Calculated properties

Formula	Case	Method	Remark	Isotropic ⁶⁷Zn hyperfine coupling a [MHz]	Axial ⁶⁷Zn hyperfine coupling b (A∥ = a + 2b) [MHz]
wurtzite zinc monoxide	N(O)–Ga(Zn) pair, charge +1, spin 1/2, about Cs symmetry, nucleus: Zn with 3 O at 1.96 to 1.99 Å and 1 N at 2.00 Å, 2.0 Å from the atom with the most spin, mean of 2 alike	PBEsol on HSE06 geometries	the isotropic part lacks core polarization	-11.3	2.66